CuPt-ordered GaAlAs2 (space group R3m, rhombohedral)
functional: DD-r2SCANH with spin-orbit coupling
calculated band gap: 1.78 eV

C1 Si7 (space group P-43m, cubic)
functional: r2SCAN+rVV10
formation energy: 0.18 eV per atom

S1 Si1 Te1 (space group P21/c, monoclinic), (100) slab
functional: r2SCAN+rVV10
semilocal ionisation energy: 5.46 eV
semilocal electron affinity: 3.73 eV

Al1 Ga1 O2 (space group R-3m, rhombohedral)
functional: r²SCAN
net magnetic moment: 0.00 μB per atom

Ag2 Cu1 Rb1 Te2 (space group C2/m, monoclinic)
functional: r2SCAN+rVV10
density: 6.35 g/cm³
energy above competing phases: 18 meV/atom
cohesive energy: 3.12 eV/atom

S2 Te1 Y4 (space group R-3m, rhombohedral)
functional: r2SCAN+D4
shear modulus: 41 GPa
Young's modulus: 104 GPa

NaMg3Ga8 (space group P3m1)
functional: r²SCAN
net magnetic moment: 0.00 μB per atom

Mg4Al6O12S (space group I-43m)
functional: EOM-CCSD
mean energy of the F centre's absorption band by EOM-CCSD: 3.39 eV
photon energy of the lowest part of the F centre's band by EOM-CCSD: 3.389 eV
splitting of the F centre's band by EOM-CCSD: 0.00 eV